When I4/mmm In(101) on Pnma SrSnO3(010), fit 3 is calculated with r2SCAN+rVV10 (remark: this method failed a lab check: work of separation), the work of separation is 1.16 J/m².
When Pca21 PtGeSe(010) on Pnma BaCeO3(010) is calculated with r2SCAN+rVV10, the work of separation is 0.584 J/m², the shortest distance across is 3.24 Å and the interface dipole is 1.71 eV.
When a film of CaCN2(01-12) on InGaZnO4(11-20) is calculated with r2SCAN+rVV10, the work of separation is 0.987 J/m², the shortest distance across is 2.19 Å and the interface dipole is -0.521 eV.
We ran r2SCAN+rVV10 on a film of BaTe(100) on Sr4P2O(001) and found that its work of separation is 0.951 J/m², its shortest distance across is 3.21 Å and its interface dipole is 0.813 eV.
When P-3m1 La2O3(0001) on P-3m1 CaMg2N2(0001) is calculated with r2SCAN+rVV10, the work of separation is 0.750 J/m², the shortest distance across is 2.16 Å and the interface dipole is -0.665 eV.
When a film of LiCl(100) on AlInAs2(001) [zincblende (100)] is calculated with r2SCAN+rVV10, the work of separation is 0.264 J/m², the shortest distance across is 2.89 Å and the interface dipole is -0.543 eV.
We ran r2SCAN+rVV10 on a film of PdCoO2(01-12) on BaSnO3(100) (remark: this method failed a lab check: work of separation) and found that its work of separation is 2.09 J/m².
When I4/mmm HfH2(101) on F-43m InSb(100) is calculated with r2SCAN+rVV10 (remark: this method failed a lab check: work of separation), the work of separation is 1.24 J/m².
When a film of t-ZrO2(100) on hexagonal GaN(11-20) is calculated with r2SCAN+rVV10, the work of separation is 1.46 J/m², the shortest distance across is 1.90 Å and the interface dipole is -1.67 eV.
We ran r2SCAN+rVV10 on F-43m GaSb(110) on Pnma BaCeO3(001) and found that its work of separation is 1.25 J/m², its shortest distance across is 1.88 Å and its interface dipole is 1.67 eV.
When Fm-3m NaCl(100) on Pnma CaZrO3(001), fit 2 is calculated with r2SCAN+rVV10, the work of separation is 0.474 J/m², the shortest distance across is 2.35 Å and the interface dipole is -0.0767 eV.
When Im-3m V(110) on P63mc GaN(11-20), fit 2 is calculated with r2SCAN+rVV10 (remark: this method failed a lab check: work of separation), the work of separation is 3.84 J/m².
When a film of Ru(0001) on cubic GaN(110) is calculated with r2SCAN+rVV10 (remark: this method failed a lab check: work of separation), the work of separation is 2.43 J/m².
We ran r2SCAN+rVV10 on a film of WSe2(0001) on AlInP2(112) [zincblende (110)] and found that its work of separation is 0.270 J/m², its shortest distance across is 3.39 Å and its interface dipole is -0.115 eV.
When a film of Ru(0001) on BeTe(110) is calculated with r2SCAN+rVV10 (remark: this method failed a lab check: work of separation), the work of separation is 1.89 J/m².
When a film of hexagonal Co(10-10) on In4Sn3O12(001) is calculated with r2SCAN+rVV10 (remark: this method failed a lab check: work of separation), the work of separation is 2.21 J/m².